DFT results

| formula | symmetry | system | functional | remark | ²⁹Si Fermi contact term [MHz] | ²⁹Si anisotropic HFCC A_aniso (A∥ = A_iso + 2A_aniso) [MHz] |
|---|---|---|---|---|---|---|
| diamond cubic Si | Fd-3m | interstitial Re, charge 0, spin 1/2, about D2 symmetry, nucleus: Si with 4 Si at 2.35 to 2.36 Å, 4.5 Å from the atom with the most spin, mean of 4 alike, the lower in isotropic coupling's size of 2 such | PBEsol on HSE06 geometries | not a gapped ground state in this method; sensitive to the k-mesh; the isotropic part lacks core polarization | -8.86 | -0.29 |